{"compound": "monoclinic CdC₄N₂H₄Cl₂", "space_group": "C2/m, monoclinic", "method": "r²SCAN and r²SCAN+rVV10", "highest polar longitudinal frequency [cm-1]": 3193}
{"compound": "tetragonal CdZn₄Se₅", "space_group": "I4̄m2, tetragonal", "method": "r2SCAN meta-GGA", "elastic constant (C11) [GPa]": 104, "elastic constant (C12) [GPa]": 30.4, "elastic constant (C13) [GPa]": 51.8, "elastic constant (C33) [GPa]": 85.7, "elastic constant (C44) [GPa]": 34.5, "elastic constant (C66) [GPa]": 16.0}
{"compound": "Al5C3N", "space_group": "P63mc", "method": "r²SCAN+SOC", "remark": "The undoped crystal's own electrons and holes change the coefficient by 10 μV/K or more up to 10¹⁸ per cm³ at 900 K, and the second set's often at heavier doping and lower temperature too. Those values hang on the gap, and on giving electrons and holes the same relaxation time. r2SCAN usually makes a gap too narrow. HSE06 gives these bands a gap of 1.62 eV", "undoped Seebeck coefficient (600 K) [μV/K]": -690, "undoped Seebeck coefficient (900 K) [μV/K]": -460}
{"compound": "LaGaOS2", "space_group": "Pca21", "system": "at 600 K", "method": "r2SCAN meta-GGA", "frequency below which heat is carried in 100 nm grains (50%) [cm-1]": 61, "frequency below which heat is carried in 100 nm grains (90%) [cm-1]": 287}
{"compound": "anhydrite (calcium sulphate)", "method": "r2SCAN meta-GGA", "mean phonon frequency (Ca) [cm-1]": 207, "mean phonon frequency (S) [cm-1]": 693, "mean phonon frequency (O) [cm-1]": 509}
{"compound": "orthorhombic K₄EuP₂S₈", "space_group": "Ibam, orthorhombic", "system": "at 300 kelvin", "method": "r²SCAN+rVV10", "lattice thermal conductivity (a) [W/(m K)]": 0.58, "lattice thermal conductivity (b) [W/(m K)]": 0.39, "lattice thermal conductivity (c) [W/(m K)]": 0.73}
{"compound": "trigonal BiCoTeO₆", "space_group": "P3̄1c, trigonal", "system": "at 600 kelvin", "method": "r²SCAN+U", "lattice thermal conductivity (a) [W/(m K)]": 4.6, "lattice thermal conductivity (b) [W/(m K)]": 4.6, "lattice thermal conductivity (c) [W/(m K)]": 3.2}
{"compound": "rhombohedral CaNiPt₃O₈", "space_group": "R3̄m, rhombohedral", "method": "r²SCAN+U", "volume [Å³/atom]": 13.8}